Computed values

Task: estimate the DFT-HSE06 result for one F atom replacing one O atom in amorphous In-Ga-Zn oxide (In:Ga:Zn atomic ratio 2:1:2) (at an O site with original bond lengths of 1.82 and 1.85 Å (Ga–O) and 1.98 Å (Zn–O)) (remark: a learned potential made the glass; not checked against measurements; one site in one model).
Answer: reaction energy E_r for occupying the vacant O site from ½F2 (charge state going from 0 to +1, electron chemical potential at the CBM, negative if downhill) -4.61 eV and reaction energy E_r for occupying the vacant O site from ½F2 (charge state going from +2 to +1, electron chemical potential at the CBM, negative if downhill) -4.06 eV

Task: estimate the rev-vdW-DF2 result for cyclo[CH(SiCl2)CHCHCHCH] on Si-terminated IrSi(011) (axes b < a < c).
Answer: minimum bond length from adsorbed-species silicon to surface iridium 2.35 Å, minimum bond length from adsorbed-species carbon to surface silicon 1.94 Å, minimum bond length from adsorbed-species carbon to surface iridium 2.35 Å, Cl–Si bond distance in the adsorbate 2.12 Å, Si–C bond distance in the adsorbate 1.88 Å and maximum C-C bond length within the adsorbate 1.56 Å

Q: What does RPBE//rev-vdW-DF2 give for (CH3)2NNH2 adsorbed on Rh(111) already carrying 7.9 NH adsorbates per square nanometre (1.01 nm² surface supercell) (remark: the same calculation in rev-vdW-DF2 missed its lab check on clean surfaces; it binds differently on the clean surface)?
A: The ΔΔE_ads vs. clean surface (positive = weaker binding) is 0.40 eV.

Task: estimate the PBE0-D3(BJ)//ωB97X-D3(BJ) result for the gas-phase protolysis SiH3N(CH3)2 + HI → SiH3I + HN(CH3)2.
Answer: ΔH_rxn at 298 K -34.3 kJ/mol

Q: What does PBE0-D3(BJ) give for gaseous SiCl3(NHEt)?
A: The dipole moment μ is 2.70 D, the E_HOMO is -7.61 eV, the theoretical E_gap (HOMO-LUMO) is 7.20 eV, the zero-point vibrational energy (ZPVE) is 233.4 kJ/mol, the S° at T = 298 K is 420 J/(mol K) and the harmonic frequency of the mode with the highest IR intensity is 586 cm^-1.

Task: estimate the rev-vdW-DF2 result for CHOH* → CH* + OH* on Ni(111).
Answer: length of the breaking C-O bond in the transition state 1.91 Å, ν_imag of the transition state (magnitude, slab frozen) 427 cm^-1, net Bader charge of the adsorbate at the transition state -0.57 e and ΔZPE‡ (forward) -0.04 eV

Task: estimate the harmonic transition-state theory on RPBE//rev-vdW-DF2 result for W(C2H4)F5* → WF5* + C2H4* on W(110) (remark: a bond is so stretched that an adsorbate may be little more than its pieces; the saddle is mainly another motion than the bond's breaking).
Answer: 200 °C forward rate constant, log10(k/s⁻¹) 11.5, 300 °C forward rate constant, log10(k/s⁻¹) 11.7 and 400 °C forward rate constant, log10(k/s⁻¹) 11.9

Q: What does PBEsol on rescaled r²SCAN geometries give for a free-standing 1.91 nm thick (110) film of IrAl in Pm-3m (9 atomic layers) (remark: this method missed its lab check on elements' work functions)?
A: The work function Φ is 5.13 eV.

Q: What does r²SCAN+rVV10 give for the etch step (*O)2SiF2 + COF2(g) → (*O)SiF3 + *OCOF (COF2 breaking the Si-O back bond; once the site has reacted with 1 HF) on low-cristobalite SiO2(101) surface with 4.9 F per 100 Å² (1.63 nm² supercell)?
A: The vacuum-referenced highest occupied eigenvalue of the slab prior to the step is -9.26 eV, the energy of the lowest unoccupied state of the initial slab, referenced to vacuum is -2.27 eV and the change in the slab's outward dipole per simulation cell on going from the unreacted surface to the saddle point is -0.19 e Å.

Task: estimate the ωB97M-V//ωB97X-D3(BJ) result for the gas-phase dissociative ionization e⁻ + W(CO)4(NCMe) → W(CO)3(NCMe) + CO⁺ + 2 e⁻ (NCMe: acetonitrile) (remark: not checked against measurements).
Answer: thermochemical threshold E_th(0 K) 15.97 eV

Q: What does DFT-r2SCAN give for an O atom (bonded to 3 In and 1 Zn; 2.92 Å from the defect) at an O vacancy (charge 0; the missing O was bonded to 2 In and 2 Zn; nearest metals In at 1.4 Å, Zn at 2.0 Å, Zn at 2.0 Å, Zn at 3.3 Å and Ga at 3.3 Å) in a-InGaZnO4 obtained at a quenching rate of 270 K ps⁻¹ (remark: such values missed their lab check; a learned potential made the glass; the structure isn't a minimum in HSE06; includes a lasting rearrangement of the glass)?
A: The nuclear quadrupole coupling constant C_Q of ¹⁷O is -2.69 MHz and the electric-field-gradient (EFG) asymmetry η is 0.73.

Task: estimate the rev-vdW-DF2 result for the elementary step N2H4(ad) → NH2NH(ad) + H(ad) on acac-modified Ru(0001) (ligand density 2.5 nm⁻²) (1.59 nm² cell, acac: acetylacetonate) (remark: this method missed its lab check on clean surfaces' barriers; the barrier may be too high, as the path starts above the reactants' lowest state; any barrier to entering the layer is left out).
Answer: E_TS − E(gas-phase reactant) -1.07 eV

Q: What does r²SCAN+rVV10 give for the reaction B-C + H2 → B-H + H-C of one molecule with one B-C bond in a-SiBCN containing 8 at.% H (Si28B24N54C8H10 cell) (at one 1.55 Å bond picked as typical, with the attacked B bonded to 2 N and 1 C, and the leaving C to 2 B and 2 Si at angles of 99°, 111° and 118° to the bond, at the transition state) (remark: the glass is a bond-switching model; other bonds change too)?
A: The attacked-B Bader charge is 2.15 e, the QTAIM charge of the leaving C atom is -2.32 e, the AIM charge on the attacking hydrogen atom from the reactant molecule is -0.47 e and the AIM charge on the hydrogen atom being transferred is 0.07 e.

Task: estimate the r²SCAN+rVV10 result for the reaction O-H* + Ru(EtCp)2 → O-Ru(EtCp)* + EtCpH (Ru(EtCp)2 = bis(ethylcyclopentadienyl)ruthenium) at a full inhibitor layer of ethanol (bound by EtOH + OH* → C2H5O* + H2O; 5.9 per nm²), less one molecule per cell, on amorphous HfO2 with 6.7 OH/nm² (1.19 nm² surface unit cell) (remark: not checked against measurements; an unconfirmed saddle; one patch of a glass that a learned potential made).
Answer: ΔE‡ relative to the separated reactants 1.84 eV, transition-state energy relative to the adsorbed state 2.74 eV and inhibitor-induced shift in transition-state energy (inhibited minus uninhibited surface, each at its best site) 1.17 eV

Q: What does HSE06 on r²SCAN geometries give for an H atom (neighbours Ga at 1.61 Å (which has 3 O), Zn at 1.84 Å (4 O), Zn at 2.18 Å (4 O); nearest O at 2.39 and 2.49 Å) at an O vacancy holding one H (charge -1; as H on metal; the missing O was bonded to 1 Ga and 2 Zn; nearest metals Zn at 1.6 Å, Zn at 1.9 Å, Ga at 2.0 Å, Zn at 2.9 Å and Ga at 3.3 Å) in amorphous In-Ga-Zn oxide (In:Ga:Zn = 1:1:2) (remark: such values missed their lab check, which had only other elements; a learned potential made the glass; it may ionize in a larger cell; metals trap two of the electrons, and in HSE06 such forms are almost never as stable as charge +1)?
A: The nuclear quadrupole coupling constant C_Q of ²H is 0.067 MHz and the electric-field-gradient (EFG) asymmetry η is 0.43.

Task: estimate the HSE06 (relaxed in HSE06) result for one added water molecule (whole or as two hydroxyls) in amorphous In-Zn oxide (In:Zn = 5:1) (at a site beside a void where it rests at charge 0 as two hydroxyls, with O bonded to In at 2.17 Å, In at 2.30 Å, In at 2.34 Å, and O bonded to In at 2.17 Å, In at 2.32 Å, In at 2.58 Å, Fermi level at the conduction band minimum, against water vapour) (remark: a learned potential made the glass; not checked against measurements, and a related check on crystals missed; without dispersion; one site in one model).
Answer: E_form, charge state 0 -0.95 eV

Task: estimate the HSE06 on r²SCAN geometries result for an O atom (bonded to 1 In, 1 Ga and 2 Zn; 2.65 Å from the defect) at an O vacancy holding one H (charge -1; as H on metal; the missing O was bonded to 1 In and 2 Ga; nearest metals Ga at 1.5 Å, In at 1.6 Å, Ga at 2.3 Å, Ga at 3.3 Å and Zn at 3.6 Å) in amorphous In-Ga-Zn oxide (In:Ga:Zn = 1:4:1) (remark: such values missed their lab check; a learned potential made the glass; metals trap two of the electrons, and in HSE06 such forms are almost never as stable as charge +1).
Answer: nuclear quadrupole coupling constant C_Q of ¹⁷O 2.38 MHz

Q: What does DFT-r2SCAN give for an O atom (bonded to 1 In and 2 Ga; 2.55 Å from the defect) at an O vacancy holding two H (charge +2; as one H on metal and a hydroxyl; the missing O was bonded to 1 In and 3 Ga; nearest metals Ga at 1.9 Å, Ga at 2.2 Å, Ga at 2.3 Å, In at 2.5 Å and Ga at 3.6 Å) in a-In-Ga-O (cation ratio In:Ga = 1:5) (remark: such values missed their lab check; a learned potential made the glass)?
A: The nuclear quadrupole coupling constant C_Q of ¹⁷O is 5.32 MHz and the electric-field-gradient (EFG) asymmetry η is 0.21.

Q: What does PBE0-D3(BJ)//ωB97X-D3(BJ) give for the gas-phase dissociative ionization e⁻ + RuCpMe(CO) → RuMe(CO)⁺ + Cp + 2 e⁻ (remark: not checked against measurements)?
A: The thermochemical threshold E_th(0 K) is 11.12 eV.

Q: What does CCSD(T)//ωB97X-D3(BJ) give for the removal of one iodine atom from an isolated TiCl3I molecule to leave TiCl3 (remark: not checked against measurements; some of this molecule's thresholds have a large triples correction)?
A: The bond dissociation energy at 0 K is 2.49 eV.

Q: What does r²SCAN + Landauer transport give for the CsCl-type NiAl(110) / 4 atomic planes of bcc Ta(110) / CsCl-type NiAl(110) junction (listed from the bottom up, matched at 4:6:4 surface cells, each crystal's close-packed rows turned from the last one's by 16° then 16°) (remark: this method missed its lab check on sharp joins of pure metals; an idealized interface)?
A: The ASR (area-specific resistance) is 1.96 fΩ m², the mean electron reflection probability is 66.8 % and the specific Landauer conductance (per unit area) is 0.3410 ×10¹⁵ S/m².

Task: estimate the RPBE ΔSCF on r²SCAN+rVV10 geometries result for an I atom (bonded to Si of the surface) of intact adsorbed SiH2I2 on bare NiSi(010), in the setting Pnma, whose b is the shortest axis (coverage 0.89 per nm²) (remark: its lab check passed, but had no case like this; the thin slab distorts; the surface is metastable, as it has a lower form; partly dissociated, with a bond stretched by over 18%; at best metastable, as a reacted form is lower).
Answer: binding energy E_b of the iodine 3d5/2 level with respect to the Fermi energy after calibration to one experimental line 619.68 eV

Task: estimate the transition-state theory on r²SCAN+rVV10 result for the reaction O-H* + Ru(EtCp)2 → O-Ru(EtCp)* + EtCpH (Ru(EtCp)2 = bis(ethylcyclopentadienyl)ruthenium) at a full inhibitor layer of (dimethylamino)trimethylsilane (bound by SiMe3(NMe2) + H* → SiC3H9* + C2H7N; 3.9 per nm²), less one molecule per cell, on amorphous Ta2O5 with 4.7 OH per nm² (1.27 nm² cell, gas at 10 Pa) (remark: not checked against measurements; crowded by its periodic images; one patch of a glass that a learned potential made; the slab has a lower form; with estimated vibrations).
Answer: log10(r_net / s⁻¹) per site at 150 °C, competing reactions neglected -25.0, log10(r_net / s⁻¹) per site at 250 °C, competing reactions neglected -20.6 and log10(r_net / s⁻¹) per site at 350 °C, competing reactions neglected -17.7

Q: What does optB88-vdW on rev-vdW-DF2 geometries give for an ordered monolayer of the silanetriol C8H20O3Si (O-H* + R-Si(OH)3 → O-Si(OH)2R* + H2O, R = octyl) on 4H-SiC(0001), with one OH on each top Si atom (grafting density 3.49 molecules/nm², 2 per simulation cell) (remark: not checked against measurements; on the hexagonally stacked one of this polytype's two terraces; the silanes aren't cross-linked)?
A: The energy change per molecule on reaction of the gas with the uncoated surface (negative if energy is released) is -1.29 eV.